First-principles data

With PBE+D3(BJ), we obtain for the monoclinic gallium(III) sulfide (010) surface [Cc, No. 9] (t_film = 13.1 Å) (remark: doubtful: it includes the strain energy of another functional's geometry) a specific surface energy of 0.63 J m⁻². Calculations on the LaSi2TaO8 (100) surface [I-4m2, No. 119] (t_film = 6.9 Å) with DFT-PBE (remark: doubtful: it includes the strain energy of another functional's geometry) yield a specific surface energy of 0.38 J m⁻². With DFT-PBEsol, we obtain for the LaTh3Zn2 (110) surface [Fmm2, No. 42] (t_film = 9.7 Å) a specific surface energy of 1.23 J m⁻². Calculations on the Pt2Ni (0001) surface [P-3m1, No. 164] (t_film = 12.9 Å) with DFT-PBEsol yield a specific surface energy of 1.43 J m⁻². With DFT-PBE, we obtain for the HfCoNiSi2 (100) surface [I-4m2, No. 119] (t_film = 5.6 Å) a specific surface energy of 2.33 J m⁻². With rVV10, we obtain for the bcc tantalum (110) surface (t_film = 18.5 Å) (remark: doubtful: it includes the strain energy of another functional's geometry) a specific surface energy of 2.58 J m⁻². In experiments on Ta (Im-3m), the mean surface energy is 2.5 J/m² (at the melting point). With optB88-vdW, we obtain for the ordered NbAs0.5P0.5 (010) surface [Imm2, No. 44] (t_film = 5.1 Å) (remark: doubtful: it includes the strain energy of another functional's geometry) a specific surface energy of 2.64 J m⁻². With EAM (force field), we obtain for the CoAl6 (100) surface [I4/mmm, No. 139] (t_film = 4.2 Å) a specific surface energy of 1.25 J m⁻². Calculations on the titanium monosilicide (010) surface [Cmmm, No. 65] (t_film = 8.3 Å) with MACE-MPA-0 (machine-learned potential) yield a specific surface energy of 1.23 J m⁻². Calculations on the Ni2Cu3 (110) surface [I4/mmm, No. 139] (t_film = 3.5 Å) with DFT-PBEsol (remark: doubtful: the reference from which the result counts may be unsound) yield a specific surface energy of 2.15 J m⁻². With MACE-MPA-0+D3(BJ) (machine-learned potential), we obtain for the cubic aluminum nitride (110) surface [F-43m, No. 216] (t_film = 7.8 Å) a specific surface energy of 2.65 J m⁻². With MACE-MPA-0 (machine-learned potential), we obtain for the (10-10) surface of NaSrAs [P-62m] (13.5 Å film) a specific surface energy of 0.65 J m⁻². Calculations on the rocksalt ytterbium monosulfide (001) surface (t_film = 8.5 Å) with PET-OMat-S (machine-learned potential) yield a specific surface energy of 0.39 J m⁻². Calculations on the ordered Hg0.5Zn0.5Se (10-10) surface [P63mc, No. 186] (t_film = 3.6 Å) with PET-MAD-S 1.6 (machine-learned potential) yield a specific surface energy of 0.24 J m⁻². Calculations on the (11-20) surface of CdZnSe2 [P3m1] (8.2 Å film) with DFT-PBE (remark: doubtful: it includes the strain energy of another functional's geometry) yield a specific surface energy of 0.27 J m⁻². With DFT-PBE, we obtain for the indium oxide (100) surface [C2/m, No. 12] (t_film = 11.6 Å) (remark: doubtful: it includes the strain energy of another functional's geometry) a specific surface energy of 0.65 J m⁻².